Computed values

Si(110), with one H on each top Si atom, then modified (added HCl: 2.4 per nm²), recoil ejection of Cl from the surface, kick along the outward normal to the Cl atom, which has 1 Cl-Si bond to the surface and lies 1.01 Å below the highest atom, 1.25 nm² cell at 0 K | HSE06 on r2SCAN geometries (remark: the same calculation in r2SCAN missed its lab check on differences between elements' cohesive energies) | energy to remove a neutral Cl atom to infinity without relaxation 4.56 eV
initially bare W(110), then modified (added H: 21.2 per nm²), recoil ejection of H from the surface, kick along the outward normal to the H atom, which has 2 H-W bonds to the surface and is outermost, 0.85 nm² cell at 0 K | PBEsol on r2SCAN geometries (remark: the same calculation in r2SCAN missed its lab check on differences between elements' cohesive energies) | energy to remove a neutral H atom to infinity without relaxation 2.99 eV
bare Ir(111), recoil ejection of Ir from the surface, kick 25° from the outward normal at a random open azimuth to the Ir atom, which has 9 Ir-Ir bonds to the surface and is outermost, 0.76 nm² cell at 0 K | r2SCAN+rVV10 on r2SCAN geometries (remark: the same calculation in r2SCAN missed its lab check on differences between elements' cohesive energies) | energy to remove a neutral Ir atom to infinity without relaxation 9.40 eV
rearranged form of amorphous Al2O3 with OH, then modified (added HCl: 5.4 per nm²), recoil ejection of AlCl3 from the surface, kick along the outward normal to the group AlCl3 as a whole, which has 1 Al-O bond to the surface and whose Al lies 1.57 Å below the highest atom, 1.11 nm² cell at 0 K | RPBE on r2SCAN geometries (remark: not checked against measurements; a learned potential made the glass) | energy to remove a neutral AlCl3 fragment to infinity without any relaxation 3.10 eV